DFT (PBE) run on AlB2 in P6/mmm, No. 191 finished: N(E) within ~0.2 eV of E_F = 0.126 states/eV per atom
DFT (PBEsol) run on GaAlPSb in R3m, on the lattice of GaAlAsSb finished: N(E) within ~0.2 eV of E_F = 0.047 states/eV per atom
DFT (PBE) run on SnCdO2 in P4/nmm, No. 129, at 6 GPa finished: N(E) within ~0.2 eV of E_F = 0.199 states/eV per atom
LAK run on SnCdCu2O4 in P-3m1, No. 164, +1.6% biaxial strain in the (11-20) plane (remark: doubtful: the average over energy may be far from the value at the Fermi level itself, and can even change the other way) finished: N(E) within ~0.2 eV of E_F = 0.569 states/eV per atom
PBE+D3(BJ) run on CuSnO2, two-dimensional structure, +2.4% uniaxial strain in its plane, at right angles to a shortest lattice vector (remark: doubtful) finished: N(E) within ~0.2 eV of E_F = 0.240 states/eV per atom, elastic strain energy = 3.683 meV/atom
DFT (PBE) run on VTi3HfN5 in Cm, No. 8, +2% biaxial strain in the (100) plane finished: N(E) within ~0.2 eV of E_F = 0.408 states/eV per atom, elastic strain energy = 12.12 meV/atom, mean in-plane stress σ_∥ (positive = tensile) = 9.789 GPa
r2SCAN+rVV10 run on Ge2InSbTe5 in P3m1, No. 156, -0.8% uniaxial strain along [1-100] finished: N(E) within ~0.2 eV of E_F = 0.277 states/eV per atom, elastic strain energy = 0.337 meV/atom, tension-positive uniaxial stress = -0.405 GPa
WC run on KCdI3 in Pm-3m, at 6 GPa finished: N(E) within ~0.2 eV of E_F = 0.215 states/eV per atom
r2SCAN meta-GGA run on LiCu2 in P-3m1, on the lattice of LiAg2 finished: N(E) within ~0.2 eV of E_F = 0.344 states/eV per atom, average Fermi velocity = 9.320 10⁵ m/s
DFT-LDA run on NiTaGe2Si2 in F222, No. 22 finished: N(E) within ~0.2 eV of E_F = 0.594 states/eV per atom
DFT (PBEsol) run on LiPtF6 in R-3 finished: N(E) within ~0.2 eV of E_F = 0.963 states/eV per atom
DFT (PBEsol) run on NbLiSO in Pmm2, No. 25, -2.4% uniaxial strain along [100], other dimensions held finished: N(E) within ~0.2 eV of E_F = 0.293 states/eV per atom, average Fermi velocity = 2.811 10⁵ m/s
DFT (PBE) run on W2Ta in I4/mmm, No. 139 finished: N(E) within ~0.2 eV of E_F = 0.378 states/eV per atom, average Fermi velocity = 8.259 10⁵ m/s
LAK run on Mn2Sb in P4/nmm, No. 129, spins ferromagnetic finished: N(E) within ~0.2 eV of E_F = 0.505 states/eV per atom, spin polarisation near the Fermi level = -3.70 %, maximum site-projected spin moment = 3.708 Bohr magnetons; vs observed: Mn2Sb (Cu2Sb type, P4/nmm): ordered moment 3.87 μB (for Mn, M(II) site)
DFT (PBEsol) run on MnP-type NiSi in Pnma, No. 62, -3% biaxial strain in the (010) plane, other dimensions held (remark: doubtful: the k-mesh, or the interpolation on it, may be too coarse) finished: N(E) within ~0.2 eV of E_F = 0.226 states/eV per atom
r2SCAN meta-GGA run on Y4LaP5 in R-3m, No. 166 finished: N(E) within ~0.2 eV of E_F = 0.072 states/eV per atom